First-principles data

formula	case	functional	remark	result
a-Ga-Zn-O (cation ratio Ga:Zn = 2:1)	Zn atom (bonded to 4 O; 3.90 Å from the defect) at an O vacancy (charge 0; the missing O was bonded to 2 Ga and 1 Zn; nearest metals Ga at 1.5 Å, Ga at 1.7 Å, Zn at 2.6 Å, Zn at 3.2 Å and Ga at 3.6 Å)	DFT-r2SCAN	such values missed their lab check; a learned potential made the glass	⁶⁷Zn quadrupole coupling C_Q (eQV_zz/h) -13.1 MHz; η (EFG) 0.42
a-Ga-Zn-O (cation ratio Ga:Zn = 1:5)	Zn atom (bonded to 4 O; 3.34 Å from the defect) at an O vacancy holding two H (charge 0; as two H on metals; the missing O was bonded to 1 Ga and 3 Zn; nearest metals Ga at 1.8 Å, Zn at 2.0 Å, Zn at 2.7 Å, Zn at 2.8 Å and Zn at 3.1 Å)	HSE06 on r2SCAN geometries	such values missed their lab check; a learned potential made the glass	⁶⁷Zn quadrupole coupling C_Q (eQV_zz/h) 14.3 MHz
amorphous Ga-Zn oxide (Ga:Zn = 1:2)	Zn atom (bonded to 4 O at 1.91 to 2.26 Å), defect-free, quenched sample 5	LAK on r2SCAN geometries	such values missed their lab check; a learned potential made the glass	⁶⁷Zn quadrupole coupling C_Q (eQV_zz/h) 33.7 MHz
amorphous 10:1:1 indium-gallium-zinc oxide	Zn atom (bonded to 4 O; to 5 O without the defect; 2.91 Å from the defect) at interstitial H (charge -1; as H on metal; nearest metals In at 1.9 Å, In at 2.2 Å, Ga at 2.9 Å, Zn at 2.9 Å and In at 3.1 Å)	LAK on r2SCAN geometries	such values missed their lab check; a learned potential made the glass; usually not the lowest form at this charge	⁶⁷Zn quadrupole coupling C_Q (eQV_zz/h) 35.0 MHz